DFT-PBEsol predicts that PbTaO₃ (Pm3̄m, #221) has a bulk modulus of 206 GPa.
DFT (LDA) predicts that Na₂PbI₄ (Cmmm, #65) ((001) biaxial strain, ε = +2.4%) has a calculated smallest direct gap of 2.895 eV.